DFT results

We ran HSE on a F–Sn defect pair (F_{O}–Sn_{Hf}) in m-hafnium oxide and found that its complex binding energy (positive if bound) for Fermi level at the host's own trapped hole's level is 0.04 eV, its complex binding energy (positive if bound) for Fermi level in the middle of the gap is 0.09 eV, its complex binding energy (positive if bound) for Fermi level at the conduction band minimum is 0.68 eV and its complex binding energy (positive if bound) for neutral pair from neutral constituents is 1.24 eV.